DFT results

| compound | space group | case | functional | remark | result |
|---|---|---|---|---|---|
| Ba3CaNi | R-3m | Ni-site Cu, site fraction 1/7 | r2SCAN | - | D(E) averaged from about 0.4 eV below to about 0.4 eV above E_F 0.886 states/eV per atom |
| ε-TaN | P-62m | Ta-site Pd (3-fold site), site fraction 1/18 | r2SCAN | - | D(E) averaged from about 0.4 eV below to about 0.4 eV above E_F 0.202 states/eV per atom |
| Hf3Zr2C2N3 | C2/m | Hf-site Ti (next to 3 C and 3 N), site fraction 1/9 | PBEsol | - | D(E) averaged from about 0.4 eV below to about 0.4 eV above E_F 0.234 states/eV per atom |
| Y6P5As | C2/m | neutral vacancy on the P sublattice (site 1 of 3), 36-site supercell | SCAN+rVV10 | - | D(E) averaged from about 0.4 eV below to about 0.4 eV above E_F 0.177 states/eV per atom |
| AgCu2GaTe4 | Amm2 | - | HISS | - | D(E) averaged from about 0.4 eV below to about 0.4 eV above E_F 0.373 states/eV per atom |
| ZrTiN | Pmmn | Hf substituting for Zr, 12.5% Hf | HSE06 | - | D(E) averaged from about 0.4 eV below to about 0.4 eV above E_F 0.500 states/eV per atom |
| FePtCo2Mn8 | Pm | - | LDA | doubtful: the run may have ended in a false, metastable or unconverged electronic or spin state | D(E) averaged from about 0.4 eV below to about 0.4 eV above E_F 1.611 states/eV per atom; maximum spin magnetic moment on a single atom 0.001 μB |
| La6SiP2S3 | C2/m | neutral P-on-S antisite defect (site 1 of 2), 36-site supercell | r2SCAN | - | D(E) averaged from about 0.4 eV below to about 0.4 eV above E_F 0.301 states/eV per atom |
| Rh2ZnB | P21/m | - | SOGGA11 | - | D(E) averaged from about 0.4 eV below to about 0.4 eV above E_F 0.378 states/eV per atom |
| Zr6Ti12O | R-3m | neutral vacancy on the Zr sublattice, 38-site supercell | PBEsol | - | D(E) averaged from about 0.4 eV below to about 0.4 eV above E_F 1.215 states/eV per atom |
| Cr2NbMoN4 | P3m1 | - | AM05 | - | D(E) averaged from about 0.4 eV below to about 0.4 eV above E_F 0.527 states/eV per atom |
| Nb4Rh | R-3m | - | HSE12 | - | D(E) averaged from about 0.4 eV below to about 0.4 eV above E_F 0.562 states/eV per atom |
| CuGaGe | F-43m | Cd substituting for Ga, 1 in 8 | r2SCAN | - | D(E) averaged from about 0.4 eV below to about 0.4 eV above E_F 0.324 states/eV per atom |
| Hf5Ti2C7 | P-1 | Hf-site Ta (site 3 of 3), site fraction 1/10 | PBEsol | - | D(E) averaged from about 0.4 eV below to about 0.4 eV above E_F 0.168 states/eV per atom |
| Fe4Co2SnSi | P-4m2 | - | r2SCAN+rVV10 | - | D(E) averaged from about 0.4 eV below to about 0.4 eV above E_F 0.615 states/eV per atom; spin polarisation in the vicinity of the Fermi level -37.18 %; maximum spin magnetic moment on a single atom 2.947 μB |
| Sc8Ag4ZnCd3 | Fmm2 | - | PBEsol | - | D(E) averaged from about 0.4 eV below to about 0.4 eV above E_F 1.007 states/eV per atom; alloy formation enthalpy from the Pmma parent compounds Sc2AgZn and Sc2AgCd 6.281 meV/atom |
| A15 Nb3Te | - | Nb-site Li, 4.17% Li doping | HSE06 | - | D(E) averaged from about 0.4 eV below to about 0.4 eV above E_F 0.429 states/eV per atom |
| Cr2Pd9Sb | P4/mmm | neutral vacancy on the Pd sublattice (site 1 of 4), 24-site supercell | HLE17 | - | D(E) averaged from about 0.4 eV below to about 0.4 eV above E_F 0.877 states/eV per atom; spin polarisation in the vicinity of the Fermi level 42.38 %; total spin magnetic moment of the cell 17.58 μB; maximum spin magnetic moment on a single atom 4.112 μB |
| Mn5Fe7Co2Ge2 | Pm | - | PBEsol | - | D(E) averaged from about 0.4 eV below to about 0.4 eV above E_F 0.983 states/eV per atom; spin polarisation in the vicinity of the Fermi level 21.31 %; maximum spin magnetic moment on a single atom 2.519 μB; alloy formation enthalpy from the R-3m parent compounds Fe6CoGe and Mn6CoGe 26.18 meV/atom |
| CaMo2Ge2C | P4/mmm | C-site N, site fraction 1/4 | BEEF-vdW | - | D(E) averaged from about 0.4 eV below to about 0.4 eV above E_F 0.517 states/eV per atom |
| Nb3AlC2N2 | P3m1 | neutral N-on-C antisite defect (site 1 of 2), 32-site supercell | PBEsol | - | D(E) averaged from about 0.4 eV below to about 0.4 eV above E_F 0.460 states/eV per atom |
| UPtAl | P-62m | Al-site Cd, site fraction 1/9 | rVV10 | - | D(E) averaged from about 0.4 eV below to about 0.4 eV above E_F 1.621 states/eV per atom; spin polarisation in the vicinity of the Fermi level 60.38 %; total spin magnetic moment of the cell 18.02 μB; maximum spin magnetic moment on a single atom 1.813 μB |
| ZrZn3 | Pm-3m | Zr-site Ta, site fraction 1/8 | HSEsol | - | D(E) averaged from about 0.4 eV below to about 0.4 eV above E_F 0.491 states/eV per atom |
| BaNb4O6 | P4/mmm | Ca substituting for Ba, 1 in 4 | r2SCAN | - | D(E) averaged from about 0.4 eV below to about 0.4 eV above E_F 0.232 states/eV per atom |